Simulation summary

LDA gives Pca21-phase ZrO2 with lanthanum on 6.25% of its cation sites, 1.56% of its O sites vacant to compensate and a further 1.56% vacant without compensation (0 GPa, Zr30La2O62 quasirandom supercell, single configuration) (remark: not checked against measurements) a computed band gap (counting any defect levels) of 0.2 eV.
r2SCAN predicts that Sc-doped monoclinic ZrO2 (P21/c) with Sc on 6.25% of cation sites and charge-compensating vacancies on 1.56% of O sites (epitaxial constraint: polar phase (001), biaxial strain 0%, orientation of lowest energy for this phase, 1 SQS, Zr30Sc2O63) (remark: not checked against measurements) has a computed band gap (counting any defect levels) of 3.9 eV.
DD-PBE0 on r2SCAN+rVV10 geometries gives perovskite-type SrHfO3 co-doped on the Hf sublattice with 1 Y and 1 Ta per 8 formula units (lowest-energy config. found, stress = 0, SG P-1) (remark: not checked against measurements) a computed band gap of 5.4 eV.
r2SCAN gives wurtzite AlN with Y on 8.33% of the cation sites (stress-free, one quasi-random Al44Y4N48 cell) (remark: the same calculation in HSE06 missed its lab check) a computed band gap (counting any defect levels) of 4.2 eV.
HSE06 on r2SCAN+rVV10 geometries predicts that monoclinic (P21/c) HfO2 with Y on 12.5% of the cation sites, Si on 6.25% of the cation sites and compensating vacancies on 3.12% of the O sites (stress-free, one quasi-random Hf26Y4Si2O62 cell) (remark: not checked against measurements) has a computed band gap (counting any defect levels) of 5.3 eV.
HSE06 on r2SCAN+rVV10 geometries predicts that Sc-substituted wurtzite GaN (33.3% cation-site substitution) (film orientation (0001), -2% biaxial strain, Ga32Sc16N48 simulation cell, one quasi-random structure) (remark: this method missed its lab check) has a computed band gap (counting any defect levels) of 4.0 eV.
PBEsol gives Ruddlesden-Popper barium orthostannate (I4/mmm) (remark: this method missed its lab check) a computed band gap of 2.8 eV.
LDA predicts that an antiparallel bilayer of GaS on H-MoTe2 in AbA CbbC stacking (stacking notation starts at the bottom, capitals mark anions, common in-plane lattice imposed on the layers) (remark: not checked against measurements) has a computed band gap of 1.2 eV.
r2SCAN+rVV10 predicts that Y-substituted wurtzite Al0.75Sc0.25N (16.7% cation-site substitution) (film orientation (0001), -3% biaxial strain, Al28Sc12Y8N48 simulation cell, one quasi-random structure) (remark: the same calculation in HSE06 missed its lab check) has a computed band gap (counting any defect levels) of 3.4 eV.
HSE06 on r2SCAN+rVV10 geometries predicts that vanadium- and nitrogen-doped HfO2 in the nonpolar Pbcn o-phase (6.25% of cation sites and 3.12% of anion sites, respectively) (0 GPa, Hf30V2O62N2 quasirandom supercell, single configuration) (remark: not checked against measurements) has a computed band gap (counting any defect levels) of 4.0 eV.
HSE06 on r2SCAN+rVV10 geometries gives Y-doped monoclinic HfO2 (P21/c) with Y on 6.25% of cation sites and charge-compensating vacancies on 1.56% of O sites (epitaxial constraint: polar phase (111), biaxial strain +3%, orientation of lowest energy for this phase, 1 SQS, Hf30Y2O63) (remark: not checked against measurements) a computed band gap (counting any defect levels) of 5.2 eV.
PBEsol predicts that wz-AlN:Ca,Zr with 16.7% Ca and 16.7% Zr as percentages of all cation sites (film orientation (0001), -3% biaxial strain, Al32Ca8Zr8N48 simulation cell, one quasi-random structure) (remark: the same calculation in HSE06 missed its lab check) has a computed band gap (counting any defect levels) of 1.6 eV.